(11-20) trigonal Ga$_{2}$AlAs$_{3}$ surface in P3m1, 8.0 Å thick; LDA (remark: doubtful: it includes the strain energy of another functional's geometry); surface energy 0.83 J/m^2
RhNiAs in P4/nmm, (100) surface, 5.3 Å film; PBEsol; surface energy 1.75 J/m^2
(0001) ilmenite lithium niobate surface, 9.4 Å thick; MACE-MPA-0 (machine-learned potential); surface energy 0.36 J/m^2
(010) orthorhombic ZrTiSi$_{2}$ surface in Pmc2$_{1}$, 15.3 Å thick; LDA; surface energy 2.64 J/m^2
(100) monoclinic Cd$_{2}$Sn$_{3}$O$_{8}$ surface in C2/m, 10.6 Å thick; PBE; surface energy 0.45 J/m^2
orthorhombic ZrTiO$_{4}$ (zirconium titanate) in Pmn2$_{1}$, (100) slab, 3.9 Å thick; SevenNet-l3i5 (machine-learned potential); surface energy 0.38 J/m^2
TiSiC2 in P63mc, (10-10) surface, 5.6 Å film; PBE; surface energy 1.77 J/m^2
(11-20) hexagonal CoCu surface in P-6m2, 7.4 Å thick; PBE (remark: doubtful: it includes the strain energy of another functional's geometry); surface energy 1.95 J/m^2
(11-20) rhombohedral RhPt surface in R-3m, 6.8 Å thick; PBEsol; surface energy 2.49 J/m^2
(11-20) hexagonal ScGa$_{3}$C$_{3}$ surface in P-6m2, 5.1 Å thick; r2SCAN; surface energy 0.78 J/m^2
(010) orthorhombic calcium chloride surface in Pnnm, 16.2 Å thick; r²SCAN+D3(BJ) (remark: doubtful: it includes the strain energy of another functional's geometry); surface energy 0.41 J/m^2
(0001) β-germanium nitride surface in P6$_{3}$/m, 4.6 Å thick; PET-OMat-S (machine-learned potential); surface energy 2.00 J/m^2
(100) ferroelectric orthorhombic zirconium dioxide surface, 13.1 Å thick; r²SCAN+rVV10 (remark: doubtful: the cells may differ in a second way, such as a distortion that only some of them made, so their differences needn't come from the stated change); surface energy 1.76 J/m^2; vs measured: ZrO2 (amorphous): mean surface energy 0.5 J/m² (surface in air, drop solution calorimetry)
cubic HgTe (mercury telluride) in F-43m, (110) slab, 6.9 Å thick; PW91 (remark: doubtful: it includes the strain energy of another functional's geometry); surface energy 0.13 J/m^2
rock-salt HfN in Fm-3m, (001) surface, 20.4 Å film; PBE; surface energy 1.44 J/m^2
(11-20) trigonal Ga$_{2}$PSb surface in P3m1, 8.1 Å thick; MACE-MPA-0 (machine-learned potential); surface energy 0.36 J/m^2
(100) tetragonal KNa$_{2}$AsO$_{4}$ surface in I-42m, 11.5 Å thick; SevenNet-l3i5 (machine-learned potential); surface energy 0.46 J/m^2
monoclinic MgV$_{2}$O$_{6}$ (magnesium metavanadate) in C2/m, (110) slab, 9.8 Å thick; LAK (remark: doubtful: it includes the strain energy of another functional's geometry); surface energy 0.72 J/m^2
(10-10) 6H-zinc sulphide surface, 4.4 Å thick; r2SCAN; surface energy 0.91 J/m^2
(110) zinc-blende gallium phosphide surface in F-43m, 11.7 Å thick; LAK (remark: doubtful: it includes the strain energy of another functional's geometry); surface energy 0.92 J/m^2; vs measured: surface energy 0.94 J/m² ((110) face, fracture energy, fracture experiments)
(110) cubic NbCoPb surface in F-43m, 8.5 Å thick; PBEsol; surface energy 1.99 J/m^2
(010) monoclinic TiPdSi$_{2}$ surface in P2$_{1}$/m, 5.3 Å thick; PET-MAD-S 1.6 (machine-learned potential); surface energy 1.30 J/m^2
(001) δ′-dititanium nitride surface, 11.1 Å thick; PET-OMAD-S (machine-learned potential); surface energy 1.90 J/m^2
(11-20) CuPt-ordered Ga$_{2}$AsSb surface in R3m, 8.3 Å thick; PBE (remark: doubtful: it includes the strain energy of another functional's geometry); surface energy 0.45 J/m^2
(0001) tellurium-I surface, 9.9 Å thick; PBE (remark: doubtful: it includes the strain energy of another functional's geometry); surface energy 0.44 J/m^2
(100) orthorhombic TiPtSiGe surface in Pmn2$_{1}$, 3.7 Å thick; PBE; surface energy 1.25 J/m^2
(11-20) hexagonal LuThAl$_{6}$ surface in P-6m2, 15.7 Å thick; PBEsol; surface energy 1.48 J/m^2
cubic NiH (nickel hydride) in Fm-3m, (001) slab, 11.2 Å thick; PW91 (remark: doubtful: it includes the strain energy of another functional's geometry); surface energy 1.21 J/m^2
(11-20) rhombohedral TiMoC$_{2}$ surface in R-3m, 9.1 Å thick; r2SCAN; surface energy 3.04 J/m^2
(100) tetragonal GeSc$_{2}$S$_{4}$ surface in I-4m2, 5.2 Å thick; SevenNet-l3i5 (machine-learned potential); surface energy 0.19 J/m^2
(100) orthorhombic SrCaH$_{4}$ surface in Pmn2$_{1}$, 5.6 Å thick; PBE; surface energy 0.57 J/m^2
trigonal SnO$_{2}$ (tin dioxide) in P3$_{2}$21, (0001) slab, 6.4 Å thick; PBE; surface energy 0.76 J/m^2